First-principles data

1. Rb2KCrF6 (Fm-3m), on the lattice of Rb2AgCrF6: SevenNet-l3i5 (machine-learned potential) K0 49 GPa
2. MgY2O4 (I4/mmm), at 8 GPa: DFT-PBEsol volume per atom 11.2 Å³/atom
3. rhombohedral TiBiFe2O6 (R3), 9 GPa: DFT-PBE cell length a 5.269 Å, c 13.88 Å, crystal density 6.934 g/cm³, average nearest-neighbor distance ⟨dNN⟩ 1.980 Å, minimum distance from Fe to its nearest neighbors 1.951 Å, first-shell Fe bond distance (max.) 2.138 Å
4. BiSb5Te9, sheet, +2% uniaxial strain along a shortest lattice vector, other dimensions held: WC IP 5.02 eV
5. tetragonal FePt2Co (P4/mmm): DFT-PBEsol volume per atom 13.2 Å³/atom
6. L12 Fe3Ni, -3.6% biaxial strain parallel to (111), zero out-of-plane strain: DFT-PBE (remark: doubtful) mean Fermi speed 2.465 10⁵ m/s
7. tetragonal Ba2ZrTe4 (I4/mmm), biaxial ε∥ = -1.6%, (001) plane: DFT-PBE E(ε) − E(0) 4.871 meV/atom, mean in-plane normal stress in the tension-positive convention -1.257 GPa
8. cubic trisilicon tetranitride, +1.6% biaxial strain parallel to (001), zero out-of-plane strain: DFT (LDA) computed Eg 3.01 eV; vs measured: unstrained Si3N4 (c (cubic), Fd-3m): band gap 4.8 eV
9. trigonal NbWS2Te2 (P3m1), +1.5% [11-20] uniaxial strain: PBE+D3(BJ) cell length a 3.391 Å, c 12.83 Å, crystal density 7.681 g/cm³, average nearest-neighbor distance ⟨dNN⟩ 2.539 Å, minimum distance from Te to its nearest neighbors 2.719 Å, first-shell Te bond distance (max.) 2.787 Å
10. cobaltous chloride (CoCl2), two-dimensional crystal: PBE+U maximum local spin moment 2.679 Bohr magnetons
11. tetragonal TiTaNbC3 (I4mm), +1.6% biaxial strain parallel to (001), zero out-of-plane strain: MS2 near-Fermi-level density of states (DOS, window half-width ≈ 0.2 eV) 0.332 states/eV per atom
12. orthorhombic TaNbAsP (Imm2), +1% biaxial strain parallel to (100), zero out-of-plane strain: DFT-PBEsol (remark: doubtful: the k-mesh, or the interpolation on it, may be too coarse) near-Fermi-level density of states (DOS, window half-width ≈ 0.2 eV) 0.150 states/eV per atom
13. tetragonal ZrTl (P4/nmm): DFT-r2SCAN volume per atom 23.8 Å³/atom
14. monoclinic CrSeO3F (P21/c): PBE+U net spin moment 0.50 Bohr magnetons per atom
15. CaBaSn2O6 (P4/mmm): DFT-PBE Voigt–Reuss–Hill shear modulus 81.04 GPa, Young's modulus (Voigt–Reuss–Hill average) 203.8 GPa, single-crystal elastic constant C11 261.8 GPa, single-crystal elastic constant C12 83.84 GPa, single-crystal elastic constant C13 75.08 GPa
16. trigonal CsLi3S2 (P-3m1): PET-OMAD-S (machine-learned potential) K0 9 GPa